{"formula": "Ba₄CeIr₃O₁₂", "sg": "C2/m", "xc": "r2SCAN meta-GGA", "cell volume per atom [Å³/atom]": 14.8}
{"formula": "Ca₂Cl₈PbV", "sg": "P2/m", "xc": "HSE06 hybrid DFT", "computed band gap [eV]": 3.70}
{"formula": "Co₅MnTi₄", "sg": "P4/mmm", "xc": "r2SCAN meta-GGA", "shortest Ti–Co bond length [Å]": 2.52, "shortest Mn–Co bond length [Å]": 2.56}
{"formula": "La3Tl2Sn5", "sg": "Cmmm", "xc": "r2SCAN meta-GGA", "ΔH_f [eV per atom]": -0.63}
{"formula": "C₁₀H₈N₂", "sg": "P2₁/c", "xc": "r2SCAN+rVV10", "shortest C–H bond length [Å]": 1.08, "shortest C–N bond length [Å]": 1.17, "nearest-neighbour spacing d(C–C) [Å]": 1.39}
{"formula": "Mg2TiPd9", "sg": "P4/mmm", "xc": "r2SCAN meta-GGA", "Ti NQCC (absolute value) [MHz]": 2.11, "highest nuclear quadrupole resonance frequency of titanium [MHz]": 0.452}
{"formula": "AlCa₂O₆Pd", "sg": "P2₁/c", "xc": "r2SCAN meta-GGA", "elastic stiffness C11 [GPa]": 276, "elastic stiffness C12 [GPa]": 127, "elastic stiffness C13 [GPa]": 131, "elastic stiffness C22 [GPa]": 275, "elastic stiffness C23 [GPa]": 126, "elastic stiffness C33 [GPa]": 291}
{"formula": "C₁₁H₁₁AgN₂O₃S", "sg": "P1̄", "xc": "r2SCAN+rVV10", "shear elastic modulus [GPa]": 6.6, "elastic modulus (E) [GPa]": 17.8, "ν": 0.35, "crystal density [g/cc]": 2.12, "inverse volume compressibility [GPa]": 16.5, "universal anisotropy index A^U": 9.8}
{"formula": "Ga₃Pt₄SbSr₂", "sg": "P4̄m2", "xc": "r2SCAN meta-GGA", "reflectivity at 450 nm [%]": 53, "reflectivity at 550 nm [%]": 65, "reflectivity at 633 nm [%]": 67, "reflectivity at 650 nm [%]": 67}
{"formula": "Fe₅TiV₄", "sg": "P4/mmm", "xc": "r2SCAN meta-GGA", "L*": 74, "a* value": 2, "CIE 1976 b* coordinate": -4, "chroma C*": 5}
{"formula": "Ga₇Te₁₀", "sg": "R32", "xc": "r2SCAN+rVV10", "hole effective mass in the ab plane [mₑ]": 2.8, "hole mass parallel to the c-axis [mₑ]": 2.0}
{"formula": "IrPtZr₄", "sg": "P4/mcc", "xc": "r2SCAN meta-GGA", "density of states at the Fermi energy [per eV per atom]": 1.05}
{"formula": "Al₈AuRh₂", "sg": "C2/m", "xc": "r2SCAN meta-GGA", "ΔH_f [eV per atom]": -0.53}
{"formula": "Ag₃F₆Mn", "sg": "P2₁/c", "xc": "r2SCAN+U", "density of states effective mass for electrons [mₑ]": 3.5, "effective DOS N_c (T = 300 K) [per cm³]": 1.7e+20, "separation between the lowest conduction band and the next one of the same spin [eV]": 0.05, "energy of the opposite-spin conduction band minimum above the CBM [eV]": 0.23, "effective mass (holes) [mₑ]": 2.1, "m_h* (DOS) [mₑ]": 1.4}
{"formula": "GaNiV", "sg": "I4mm", "xc": "r2SCAN meta-GGA", "ΔH_f [eV per atom]": -0.29}
{"formula": "AuSc₂Zn₃", "sg": "Pmm2", "xc": "r2SCAN meta-GGA", "N(E_F) with SOC [per eV per atom]": 0.49}